Formula; System; Functional; Remark; Result
SiGe (F-43m) with Be on 1.56% of the Ge sites (3.7×10²⁰ cm⁻³); ordered alloy, periodic array of neutral dopants, at the undoped r2SCAN lattice, no spin-orbit coupling; DFT-r2SCAN; not checked against measurements; Ω_cell × rms hole–dopant matrix element Mkk′ for k and k′ 0.49 Å⁻¹ apart at 0.26 eV from the band edge 70 eV Å³
ZnTe (F-43m) with Cu on 6.25% of the Zn sites (1.1×10²¹ cm⁻³); periodic array of neutral dopants, at the undoped r2SCAN+rVV10 lattice, no spin-orbit coupling; HSE06 on r2SCAN geometries; not checked against measurements; Ω_cell × rms hole–dopant matrix element Mkk′ for k and k′ 0.73 Å⁻¹ apart at 0.23 eV from the band edge 110 eV Å³
magnesium-doped GaAlAs2 (P-4m2) containing 3.4×10²⁰ cm⁻³ of substitutional Mg_Al (3.12% of that sublattice); long-range-ordered alloy, regularly spaced neutral dopants, constrained to the pristine r2SCAN cell, no SO coupling; DFT-r2SCAN; not checked against measurements; Ω_cell × rms hole–dopant matrix element Mkk′ for k and k′ 0.48 Å⁻¹ apart at 0.17 eV from the band edge 45 eV Å³
GaP (F-43m) with Cd on 3.12% of the Ga sites (7.7×10²⁰ cm⁻³); periodic array of neutral dopants, at the undoped r2SCAN lattice, no spin-orbit coupling; HSE06 on r2SCAN geometries; not checked against measurements; Ω_cell × rms hole–dopant matrix element Mkk′ for k and k′ 0.58 Å⁻¹ apart at 0.27 eV from the band edge 84 eV Å³
F-43m InSb containing 4.5×10²⁰ cm⁻³ of Si_Sb defects (3.12% of Sb sites); periodic doping, neutral charge state, lattice vectors held at pristine r2SCAN+rVV10 values, SOC off; DFT-r2SCAN; not checked against measurements; Ω_cell × rms hole–dopant matrix element Mkk′ for k and k′ 0.48 Å⁻¹ apart at 0.25 eV from the band edge 30 eV Å³
F-43m InSb containing 2.3×10²⁰ cm⁻³ of Ge_Sb defects (1.56% of Sb sites); periodic doping, neutral charge state, lattice vectors held at pristine r2SCAN+rVV10 values, SOC off; TASK on r2SCAN geometries; not checked against measurements; Ω_cell × rms hole–dopant matrix element Mkk′ for k and k′ 0.42 Å⁻¹ apart at 0.18 eV from the band edge 47 eV Å³
F-43m AlAs containing 6.8×10²⁰ cm⁻³ of Mg_Al defects (3.12% of Al sites); periodic neutral impurities, r2SCAN lattice of the undoped host, spin-orbit coupling neglected; LAK on r2SCAN geometries; not checked against measurements; Ω_cell × rms hole–dopant matrix element Mkk′ for k and k′ 0.55 Å⁻¹ apart at 0.17 eV from the band edge 62 eV Å³
F-43m InSb containing 2.3×10²⁰ cm⁻³ of Zn_In defects (1.56% of In sites); periodic doping, neutral charge state, lattice vectors held at pristine r2SCAN+rVV10 values, SOC off; TASK on r2SCAN geometries; not checked against measurements; Ω_cell × rms hole–dopant matrix element Mkk′ for k and k′ 0.42 Å⁻¹ apart at 0.18 eV from the band edge 40 eV Å³
F-43m CdTe containing 9.0×10²⁰ cm⁻³ of Cu_Cd defects (6.25% of Cd sites); periodic doping, neutral charge state, lattice vectors held at pristine r2SCAN+rVV10 values, SOC off; DFT-r2SCAN; not checked against measurements; Ω_cell × rms hole–dopant matrix element Mkk′ for k and k′ 0.68 Å⁻¹ apart at 0.19 eV from the band edge 140 eV Å³